DFT results

compound & space group & case & theory & remark & electron effective mass m* [m_0] \\
\hline
C18H15NO2 & P21 & at 1.5 GPa & optB88-vdW & - & 2.15 \\
arsenious oxide & R3m & uniaxially strained by -1% along [1$\bar{1}$00] & SCAN+rVV10 & - & 0.42 \\
indium trichloride & - & 2D slab & LDA & - & 0.68 \\
Au1 Ca2 Cl1 O2 & R$\bar{3}$m & ε$_{biax}$ = +2% in the (0001) plane & LDA & - & 0.51 \\
C$_6$H$_5$NO$_3$ & P2$_1$/m & under an applied pressure of 4 GPa & rVV10 & - & 1.54 \\
lead tetragermanate & C2 & - & LAK & doubtful & 1.96 \\
Ba1 S4 Se2 Ta2 & Cm & under an applied pressure of 2 GPa & MS-B86bl & - & 1.13 \\
Mg1 Pb2 S4 Zn1 & Pm & - & LDA & - & 0.60 \\